Relaxed structures from a DFT study of Cu on Zn's site at the S core of the 30° Shockley partial in ZnS (F-43m)

They can include metastable forms and reference structures, such as a clean host or a free molecule. Learned potentials proposed many of the starting structures, and made any amorphous part.

The defect in the dipole's cell (CuS288Zn287, charge +1), relaxed in r2SCAN:
576
Lattice="20.4859 -18.6917 0.9476 19.2474 18.6917 -1.1336 0 0 15.2456" pbc="T T T"
Zn 12.669 9.678 -0.463
Zn 25.898 9.766 -0.526
S 12.694 12.036 -0.461
S 25.895 12.077 -0.488
S 21.55 5.833 -0.362
Zn 17.109 6.584 -0.363
Zn 23.729 6.639 -0.422
S 17.102 8.923 -0.398
S 23.712 8.959 -0.441
Zn 19.302 9.711 -0.393
S 19.319 12.046 -0.375
Zn 14.913 12.797 -0.388
Zn 21.522 12.846 -0.404
Zn 21.607 3.507 -0.275
S 21.565 15.177 -0.338
Zn 17.184 15.934 -0.298
S 17.409 -0.395 -0.053
S 24.027 -0.399 -0.068
Zn 19.586 0.386 -0.081
Zn 26.155 0.445 -0.101
Zn 12.989 0.371 -0.02
S 22.011 -3.5 0.102
Zn 17.551 -2.722 0.109
Zn 24.204 -2.737 0.119
S 15.368 -3.498 0.195
S 28.754 -3.443 0.22
Zn 15.435 -5.822 0.265
Zn 28.741 -5.83 0.306
S 13.243 -6.602 0.391
Zn 11.017 -2.716 0.39
Zn 8.848 -5.838 0.548
Zn 30.994 -2.778 0.541
S 8.84 -3.539 0.616
S 35.446 -3.547 0.629
Zn 4.526 -2.704 0.737
Zn 9.047 0.378 0.75
S 31.181 -0.399 0.81
S 37.778 -0.415 0.765
Zn 35.611 0.38 0.807
S 4.603 -0.373 0.874
Zn 2.436 0.412 0.924
S 35.748 2.709 0.986
Zn 4.833 3.522 1.072
Zn 31.47 3.61 1.115
S 9.307 2.704 1.163
S 31.445 5.906 1.185
Zn 7.113 6.614 1.219
Zn 29.258 0.633 1.317
S 29.255 2.878 1.349
Zn 11.551 3.393 1.425
S 11.556 5.769 1.402
Zn 27.018 6.695 1.357
S 27.011 8.999 1.371
Zn 24.814 12.874 1.429
S 24.85 5.861 1.481
Zn 13.763 6.548 1.49
Zn 20.427 6.609 1.542
S 13.777 8.904 1.452
S 20.412 8.939 1.512
Zn 15.985 9.682 1.504
Zn 22.605 9.741 1.47
S 16.012 12.028 1.518
S 22.616 12.067 1.496
Zn 18.222 12.816 1.534
S 16.106 2.706 1.607
S 22.73 2.72 1.639
Zn 18.295 3.486 1.637
Zn 24.881 3.546 1.558
S 18.236 5.82 1.55
S 18.272 15.155 1.599
Zn 20.486 15.961 1.577
S 20.722 -0.399 1.832
S 27.329 -0.381 1.83
Zn 16.282 0.38 1.85
Zn 22.888 0.396 1.815
S 14.112 -0.398 1.926
S 23.087 -15.944 2.02
S 18.68 -3.505 2.015
S 25.362 -3.485 2.041
Zn 20.867 -2.73 1.991
Zn 18.711 -15.178 2.061
S 18.766 -12.846 2.131
S 25.373 -12.824 2.108
Zn 20.974 -12.056 2.101
S 20.992 -9.719 2.123
Zn 23.197 -8.944 2.124
S 23.191 -6.6 2.093
Zn 18.745 -5.834 2.098
Zn 25.394 -5.84 2.127
Zn 27.571 -2.751 2.089
Zn 14.247 -2.717 2.104
Zn 14.408 -12.025 2.217
S 27.62 -9.72 2.181
Zn 16.586 -8.934 2.174
S 16.552 -6.611 2.162
S 29.853 -6.609 2.23
S 14.385 -9.711 2.26
Zn 29.839 -8.981 2.275
Zn 12.135 -5.813 2.311
S 12.078 -3.501 2.321
Zn 9.968 -8.924 2.396
S 9.948 -6.616 2.444
Zn 32.078 -5.886 2.388
S 32.115 -3.522 2.449
Zn 34.356 -2.774 2.536
Zn 7.81 -2.702 2.544
S 5.599 -3.496 2.634
S 7.932 -0.376 2.679
S 34.485 -0.425 2.7
Zn 32.356 0.428 2.738
Zn 38.892 0.39 2.678
S 1.335 -0.393 2.822
Zn 5.759 0.411 2.761
Zn 34.698 3.523 2.899
S 5.931 2.749 2.982
S 32.482 2.738 3.003
Zn 8.173 3.495 3.038
S 8.211 5.845 3.137
Zn 30.348 6.686 3.106
Zn 28.117 3.645 3.266
S 28.141 5.932 3.251
Zn 10.444 6.554 3.292
S 10.456 8.922 3.25
Zn 12.669 9.677 3.35
Zn 25.898 9.767 3.286
S 25.896 12.08 3.328
S 12.732 2.659 3.386
S 14.899 5.792 3.41
Zn 17.1 6.575 3.448
Zn 23.728 6.64 3.389
S 17.098 8.916 3.413
S 23.711 8.96 3.371
Zn 19.298 9.708 3.418
S 12.694 12.035 3.351
S 19.318 12.044 3.437
Zn 14.913 12.796 3.423
Zn 21.521 12.845 3.408
S 26.007 2.75 3.467
Zn 14.934 3.446 3.487
Zn 21.607 3.507 3.536
S 21.549 5.833 3.45
S 21.567 15.177 3.474
Zn 17.184 15.934 3.509
S 19.432 2.712 3.555
S 24.027 -0.4 3.733
Zn 19.603 0.386 3.725
Zn 26.155 0.444 3.705
S 17.434 -0.403 3.752
Zn 12.937 0.34 3.808
Zn 22.001 -15.169 3.931
S 22.01 -3.502 3.903
Zn 17.557 -2.73 3.916
Zn 24.203 -2.738 3.926
S 19.785 -15.966 3.959
S 22.064 -12.831 4.003
Zn 17.684 -12.056 4.041
Zn 24.279 -12.054 4.013
S 24.304 -9.707 4.033
Zn 19.886 -8.946 4.028
S 19.867 -6.612 4
S 26.527 -6.586 4.044
Zn 22.063 -5.84 3.99
S 15.378 -3.515 4.002
S 28.754 -3.443 4.032
S 15.478 -12.848 4.106
S 17.686 -9.729 4.069
Zn 26.517 -8.945 4.08
Zn 15.441 -5.836 4.072
Zn 28.74 -5.83 4.118
Zn 13.281 -8.934 4.175
S 13.251 -6.62 4.196
S 11.078 -9.701 4.287
Zn 11.021 -2.712 4.279
Zn 8.851 -5.841 4.367
S 8.844 -3.533 4.444
S 35.446 -3.548 4.439
Zn 30.994 -2.778 4.352
Zn 4.528 -2.705 4.554
S 31.181 -0.4 4.621
S 37.776 -0.416 4.57
Zn 9.024 0.407 4.602
Zn 35.609 0.382 4.615
S 4.64 -0.371 4.669
Zn 2.458 0.407 4.726
S 11.074 -0.504 4.771
S 35.747 2.711 4.795
Zn 4.831 3.518 4.891
Zn 31.468 3.603 4.925
S 9.273 2.728 4.969
S 31.444 5.898 4.995
Zn 7.109 6.615 5.039
Zn 29.255 0.629 5.127
S 29.253 2.874 5.159
Zn 11.532 3.369 5.235
S 11.552 5.749 5.219
Zn 27.018 6.691 5.168
S 27.01 8.995 5.182
Zn 24.808 12.87 5.244
S 24.851 5.861 5.291
Zn 13.758 6.538 5.303
S 13.774 8.895 5.264
S 20.408 8.937 5.323
Zn 15.981 9.676 5.315
Zn 22.602 9.738 5.282
S 16.009 12.023 5.329
S 22.611 12.065 5.309
Zn 18.218 12.813 5.345
S 16.105 2.692 5.417
S 22.736 2.72 5.448
Zn 18.292 3.483 5.447
Zn 24.885 3.547 5.368
S 18.232 5.816 5.361
Zn 20.424 6.606 5.353
S 18.266 15.152 5.408
Zn 20.477 15.96 5.386
S 20.745 -0.401 5.635
S 27.325 -0.383 5.64
Zn 22.906 0.398 5.623
Zn 16.344 0.367 5.667
S 23.09 -15.948 5.833
S 18.698 -3.513 5.816
Zn 20.881 -2.732 5.797
S 14.2 -0.433 5.757
Zn 18.71 -15.176 5.87
S 18.763 -12.845 5.941
S 25.373 -12.829 5.92
Zn 20.971 -12.054 5.91
S 20.987 -9.717 5.934
Zn 23.193 -8.943 5.935
S 23.187 -6.598 5.903
Zn 18.754 -5.842 5.905
Zn 25.392 -5.84 5.938
S 25.359 -3.484 5.851
Zn 27.568 -2.751 5.899
Zn 14.291 -2.744 5.93
Zn 14.411 -12.046 6.022
S 27.619 -9.72 5.995
Zn 16.591 -8.95 5.98
S 16.565 -6.629 5.962
S 29.851 -6.609 6.042
S 14.393 -9.737 6.058
Zn 29.837 -8.98 6.09
Zn 12.161 -5.88 6.135
Zn 9.968 -8.936 6.208
Zn 32.077 -5.886 6.199
S 12.131 -3.576 6.171
S 9.953 -6.628 6.259
S 32.115 -3.522 6.26
Zn 34.356 -2.775 6.347
Zn 7.8 -2.707 6.368
S 5.592 -3.499 6.454
S 7.898 -0.378 6.523
S 34.485 -0.425 6.51
Zn 32.356 0.426 6.549
Zn 38.887 0.391 6.48
S 1.329 -0.393 6.614
Zn 5.725 0.41 6.604
Zn 34.698 3.52 6.711
S 5.922 2.748 6.804
S 32.482 2.736 6.815
Zn 8.164 3.493 6.874
Zn 30.346 6.673 6.917
S 8.208 5.84 6.956
Zn 28.117 3.639 7.078
S 28.139 5.926 7.062
Zn 10.44 6.549 7.105
S 10.454 8.917 7.061
Zn 25.897 9.761 7.097
S 25.892 12.073 7.14
S 12.716 2.601 7.21
S 14.89 5.771 7.221
Zn 23.73 6.639 7.2
S 17.091 8.907 7.225
S 23.71 8.958 7.182
Zn 12.667 9.674 7.161
Zn 19.292 9.702 7.23
S 12.692 12.032 7.162
S 19.311 12.038 7.248
Zn 14.911 12.794 7.234
Zn 21.512 12.84 7.221
S 26.006 2.748 7.279
Zn 14.928 3.424 7.296
Zn 21.616 3.511 7.345
S 21.551 5.835 7.26
Zn 17.092 6.565 7.259
S 21.549 15.171 7.284
Zn 17.182 15.934 7.32
S 19.443 2.715 7.362
S 24.028 -0.399 7.549
Zn 19.657 0.392 7.535
Zn 26.156 0.443 7.519
S 17.504 -0.414 7.556
Zn 21.997 -15.168 7.741
S 22.011 -3.5 7.717
Zn 17.601 -2.74 7.726
Zn 24.204 -2.737 7.739
Zn 13.081 0.323 7.656
S 19.782 -15.965 7.769
S 22.06 -12.829 7.812
Zn 24.276 -12.053 7.824
S 24.301 -9.706 7.844
Zn 19.884 -8.945 7.841
S 19.866 -6.611 7.816
Zn 22.063 -5.839 7.803
S 15.436 -3.555 7.804
S 28.752 -3.443 7.843
S 15.477 -12.851 7.921
Zn 17.683 -12.058 7.854
S 17.683 -9.73 7.885
Zn 26.515 -8.946 7.894
S 26.524 -6.586 7.856
Zn 15.466 -5.873 7.882
Zn 28.738 -5.83 7.93
Zn 13.296 -8.995 7.982
S 13.289 -6.692 7.997
S 11.078 -9.716 8.099
Zn 11.05 -2.914 8.114
Zn 8.847 -5.862 8.179
S 35.444 -3.549 8.25
Zn 30.993 -2.779 8.164
S 8.834 -3.548 8.264
Zn 4.504 -2.707 8.369
S 31.182 -0.401 8.434
S 37.776 -0.415 8.377
Zn 35.609 0.381 8.426
S 4.58 -0.376 8.475
Zn 2.416 0.413 8.533
Zn 8.857 0.403 8.498
S 35.745 2.711 8.608
Zn 4.823 3.524 8.714
Zn 31.469 3.6 8.738
S 11.012 -0.596 8.771
S 9.285 2.696 8.784
S 31.445 5.895 8.809
Zn 29.256 0.628 8.942
Zn 7.109 6.608 8.864
S 29.253 2.873 8.972
S 11.55 5.743 9.027
Zn 27.018 6.687 8.98
S 27.007 8.991 8.993
Zn 11.549 3.369 9.072
S 24.85 5.86 9.103
Zn 13.756 6.536 9.114
S 13.772 8.893 9.073
S 20.408 8.937 9.134
Zn 15.979 9.675 9.127
Zn 22.601 9.734 9.094
S 16.006 12.021 9.14
S 22.604 12.058 9.12
Zn 24.8 12.86 9.057
S 16.122 2.7 9.223
Zn 24.886 3.546 9.181
S 18.236 5.821 9.171
Zn 20.428 6.608 9.163
Zn 18.215 12.812 9.157
S 18.261 15.151 9.221
Zn 20.471 15.96 9.201
S 22.736 2.721 9.261
Zn 18.309 3.491 9.253
Zn 16.432 0.389 9.446
Zn 22.91 0.399 9.444
S 14.309 -0.466 9.496
S 20.749 -0.398 9.466
S 27.325 -0.382 9.455
S 23.079 -15.944 9.644
S 18.707 -3.511 9.645
Zn 20.888 -2.729 9.617
Zn 18.708 -15.175 9.682
S 25.369 -12.824 9.73
Zn 20.97 -12.054 9.722
S 20.986 -9.716 9.747
Zn 23.192 -8.942 9.747
S 23.186 -6.597 9.716
Zn 18.758 -5.841 9.725
S 25.358 -3.484 9.664
Zn 14.351 -2.789 9.714
Zn 27.568 -2.751 9.712
S 18.761 -12.844 9.755
Zn 14.413 -12.052 9.842
S 27.618 -9.725 9.807
Zn 16.591 -8.952 9.801
S 16.569 -6.63 9.793
Zn 25.391 -5.839 9.751
S 14.395 -9.743 9.889
Zn 29.835 -8.983 9.902
S 29.85 -6.611 9.852
Zn 12.184 -5.993 9.924
S 12.226 -3.702 9.919
Zn 9.964 -8.948 10.02
Zn 32.076 -5.888 10.01
S 9.954 -6.64 10.069
S 32.114 -3.523 10.072
Zn 34.356 -2.775 10.158
Zn 7.749 -2.691 10.186
S 5.562 -3.515 10.261
S 7.781 -0.393 10.349
S 34.487 -0.426 10.322
Zn 38.878 0.391 10.294
S 1.316 -0.393 10.433
Zn 5.658 0.42 10.409
Zn 32.358 0.426 10.362
Zn 34.698 3.522 10.526
S 32.482 2.736 10.628
S 5.918 2.752 10.613
Zn 8.195 3.437 10.731
Zn 30.347 6.676 10.73
S 8.21 5.814 10.766
S 11.04 -0.557 10.905
Zn 28.117 3.641 10.891
S 28.14 5.927 10.875
Zn 10.434 6.541 10.919
S 10.454 8.913 10.87
Zn 25.902 9.771 10.91
S 25.905 12.084 10.947
S 12.771 2.648 11.01
S 14.906 5.799 11.03
Zn 23.732 6.642 11.012
S 17.097 8.918 11.036
S 23.715 8.962 10.993
Zn 12.666 9.673 10.971
Zn 19.298 9.707 11.042
S 12.692 12.032 10.972
Zn 14.911 12.794 11.046
Zn 21.513 12.842 11.033
S 26.006 2.748 11.093
Zn 14.961 3.46 11.108
S 21.553 5.837 11.071
Zn 17.106 6.579 11.071
S 19.312 12.042 11.06
S 21.546 15.172 11.097
Zn 17.182 15.934 11.135
S 19.441 2.717 11.175
Zn 21.615 3.512 11.157
Zn 13.151 0.344 11.33
Zn 26.157 0.444 11.334
S 17.473 -0.402 11.392
S 24.028 -0.398 11.369
Zn 19.636 0.393 11.361
S 22.012 -3.499 11.538
Zn 17.596 -2.73 11.547
S 19.777 -15.965 11.581
Zn 21.992 -15.166 11.555
S 22.059 -12.828 11.624
Zn 24.275 -12.053 11.638
S 19.867 -6.61 11.636
Zn 22.064 -5.838 11.618
S 15.427 -3.532 11.643
Zn 24.205 -2.737 11.554
S 15.478 -12.85 11.742
Zn 17.683 -12.056 11.67
S 17.684 -9.729 11.705
S 24.301 -9.706 11.655
Zn 19.885 -8.944 11.656
Zn 26.515 -8.946 11.705
S 26.525 -6.586 11.666
Zn 15.46 -5.855 11.703
Zn 28.739 -5.83 11.741
S 28.753 -3.442 11.655
Zn 11.055 -2.818 11.726
Zn 13.296 -8.982 11.812
S 13.286 -6.678 11.839
S 11.08 -9.713 11.912
Zn 8.857 -5.819 11.987
S 8.857 -3.508 12.049
Zn 30.994 -2.779 11.975
S 35.444 -3.549 12.062
Zn 4.503 -2.705 12.185
S 31.182 -0.4 12.245
S 37.776 -0.416 12.196
Zn 35.609 0.381 12.24
Cu 8.694 0.518 12.206
S 4.563 -0.377 12.303
Zn 2.407 0.414 12.353
S 35.746 2.71 12.422
Zn 4.826 3.52 12.522
S 9.332 2.656 12.603
Zn 31.47 3.606 12.551
S 31.446 5.901 12.622
Zn 7.114 6.605 12.663
Zn 29.258 0.631 12.755
S 29.254 2.876 12.785
S 11.562 5.753 12.833
Zn 27.019 6.694 12.791
S 27.013 8.999 12.804
Zn 11.548 3.364 12.871
S 24.852 5.862 12.915
Zn 13.761 6.546 12.925
S 13.776 8.903 12.885
S 20.412 8.939 12.945
Zn 15.983 9.681 12.939
Zn 22.605 9.739 12.904
S 22.613 12.064 12.928
Zn 24.809 12.873 12.863
S 16.115 2.707 13.038
Zn 24.884 3.547 12.993
S 18.239 5.821 12.983
Zn 20.43 6.609 12.975
S 16.009 12.027 12.952
Zn 18.218 12.815 12.97
S 18.265 15.154 13.034
Zn 20.476 15.961 13.015
S 22.733 2.721 13.074
Zn 18.303 3.488 13.067
S 14.136 -0.406 13.302
S 20.735 -0.398 13.285
S 27.328 -0.381 13.268
Zn 16.306 0.38 13.257
Zn 22.898 0.399 13.258
Zn 20.88 -2.729 13.433
S 23.077 -15.943 13.456
Zn 18.708 -15.176 13.496
S 25.371 -12.824 13.542
Zn 20.972 -12.054 13.535
S 23.189 -6.598 13.529
Zn 18.752 -5.835 13.541
S 18.695 -3.505 13.467
S 25.361 -3.484 13.477
Zn 27.57 -2.751 13.524
Zn 14.268 -2.731 13.515
S 18.764 -12.845 13.568
S 20.989 -9.717 13.559
S 27.62 -9.726 13.616
Zn 16.589 -8.94 13.617
Zn 23.194 -8.943 13.559
S 16.561 -6.617 13.614
Zn 25.393 -5.839 13.562
Zn 14.411 -12.039 13.661
S 14.393 -9.728 13.716
Zn 29.837 -8.983 13.709
S 29.852 -6.61 13.663
Zn 12.153 -5.845 13.716
S 12.11 -3.539 13.672
Zn 9.969 -8.925 13.827
Zn 32.077 -5.887 13.821
S 9.955 -6.618 13.873
S 32.115 -3.523 13.883
Zn 34.357 -2.775 13.971
Zn 7.792 -2.649 13.992
S 5.592 -3.503 14.063
S 7.827 -0.363 14.107
S 34.487 -0.426 14.135
Zn 38.883 0.39 14.112
Zn 5.705 0.409 14.209
Zn 32.358 0.428 14.174
S 1.322 -0.392 14.259
Zn 34.699 3.524 14.338
S 32.483 2.738 14.44
S 5.931 2.753 14.42
Zn 8.205 3.46 14.462
Zn 30.348 6.691 14.541
S 8.215 5.827 14.573
Zn 28.117 3.647 14.702
S 28.142 5.934 14.686
Zn 10.442 6.55 14.717
S 10.456 8.92 14.68
S 12.765 2.684 14.825
S 14.909 5.809 14.842
S 26.007 2.751 14.904
Zn 14.954 3.467 14.921
S 19.431 2.713 14.989
S 10.947 -0.528 15.151
S 19.78 -15.966 15.393
Zn 21.995 -15.167 15.367
S 22.063 -12.829 15.436
Zn 24.278 -12.054 15.448
S 19.868 -6.611 15.445
Zn 22.064 -5.839 15.429
Zn 17.685 -12.055 15.481
S 17.687 -9.727 15.514
S 24.304 -9.706 15.466
Zn 19.887 -8.944 15.467
Zn 26.518 -8.946 15.512
S 26.528 -6.586 15.477
S 15.48 -12.847 15.553
Zn 13.279 -8.918 15.617
S 11.078 -9.695 15.722
